First-principles data

## MgY6Ru5 (Immm)
r2SCAN results
formation energy: -0.30 eV/atom

## LiCl2 (#2), (100) face, thickness t = 17.5 Å
PBEsol results
ionization potential: 6.95 eV

## ZnAlNO (Pca21)
MACE-MPA-0 (machine-learned potential) results
bulk modulus: 155 GPa

## W2Nb5 (#139)
PBEsol results
lowest optical phonon at the zone centre (negative if imaginary): 56.98 cm⁻¹

## Pd2Pt9V (#123), Fe-for-vanadium substitution, 1/4 substitution
PBEsol results
substitution energy: 1.20 eV

## Pd2Pt2Ca2P3 (#119)
r2SCAN results
density of states within about 0.4 eV of the Fermi level: 0.359 states/eV per atom

## Co6ZrGe6 (#71), Si-for-Ge substitution (site 3 of 3), 1/12 substitution
PBEsol results
density of states within about 0.4 eV of the Fermi level: 0.721 states/eV per atom

## Cu4Ti3Si2 (#189), (10-10) face, thickness t = 15.7 Å
r2SCAN results
work function: 3.64 eV

## ZrTe (P-6m2), W substituting for Zr, 1 in 18
LDA results
remark: doubtful: it includes the strain energy of another functional's geometry
substitution energy: 4.09 eV

## Nb3Te2Se4 (#1)
r2SCAN+D3(BJ)-ATM results
density of states within about 0.4 eV of the Fermi level: 0.730 states/eV per atom
energy of mixing from NbSe2 and NbTe2 in the R3m structure: 7.501 meV/atom

## ReTa2S5Se (#8), neutral S self-interstitial, 36 atoms per supercell
rVV10 results
density of states within about 0.4 eV of the Fermi level: 0.311 states/eV per atom

## Pb3Ca5 (#193), In-for-Pb substitution, 1/12 substitution
r2SCAN results
remark: doubtful
substitution energy: 0.47 eV

## Ir10CoNi (Cm)
PBEsol+DMFT results
largest lasting moment of a d shell in the paramagnet: 0.621 μB
largest instantaneous moment of a d shell: 1.597 μB
mass enhancement of the quasiparticles: 1.223

## MgScPt (Pnma), (001) surface, 4.1 Å film
HISS results
work function: 2.84 eV

## SnGdO (#129), Cl-for-O substitution, 1/8 substitution
PBEsol results
density of states within about 0.4 eV of the Fermi level: 0.420 states/eV per atom
spin polarisation near the Fermi level: -35.85 %
largest spin moment on one atom: 6.830 μB

## Fe2ScBa3O9 (#164)
r2SCAN results
lattice constant a: 5.633 Å
lattice constant c: 6.903 Å

## InIrHf (#189), (10-10) face, thickness t = 22.1 Å
HSE06 results
remark: doubtful: it includes the strain energy of another functional's geometry
surface energy: 1.99 J/m2

## PdRhFe (#129)
PBEsol+SOC results
magnetic moment: 1.02 μB/atom

## Sr4RhPt (C2/c)
PBEsol results
volume: 31.1 Å³/atom

## Eu3Bi2S4F4 (I4/mmm), sheet, 1 layer
rVV10 results
cleavage energy: 0.75 J/m2

## sanmartinite (WZnO4), Pt-for-Zn substitution, 1/4 substitution
r2SCAN results
lattice constant a: 4.699 Å
lattice constant b: 5.815 Å
lattice constant c: 4.925 Å
mean distance from the doped site to its 6 nearest neighbours: 2.146 Å
change in volume per atom: 2.317 %

## CoFe7 (#47), Au-for-Co substitution, 1/4 substitution
PBEsol results
substitution energy: 1.21 eV

## Ca4Bi2AsPO12 (Cm)
r2SCAN+D4 results
remark: doubtful: it includes the strain energy of another functional's geometry
energy of mixing from Ca2BiAsO6 and Ca2BiPO6 in the Cmc21 structure: 1.282 meV/atom

## Ga3Au4CaSr2 (#115)
PBEsol results
density of states within about 0.4 eV of the Fermi level: 0.487 states/eV per atom

## Al2BP3 (Imm2), (100) surface, 5.4 Å film
mTASK results
computed band gap: 0.97 eV

## Pd2InO4 (C2/c)
HSEsol results
density of states within about 0.4 eV of the Fermi level: 0.098 states/eV per atom

## SrTl, (110) film, about 8 Å thick, with Mg for the outermost Sr
HSE06 results
work function: 3.65 eV

## Ga6Mg2Ba (#71), (100) face, thickness t = 8.6 Å
TM results
remark: doubtful
density of states within about 0.2 eV of the Fermi level: 0.355 states/eV per atom

## NiCoBaP2 (#119), (100) face, thickness t = 3.8 Å
r2SCAN results
surface energy: 0.99 J/m2

## Pd5Se4 (#14), (010) face, thickness t = 4.6 Å
PBEsol results
work function: 5.17 eV

## Ni4Co (#87), (001) face, thickness t = 3.5 Å
r2SCAN results
surface energy: 2.49 J/m2

## Cu2Ag3 (#166)
HSE06 results
computed band gap: 0.00 eV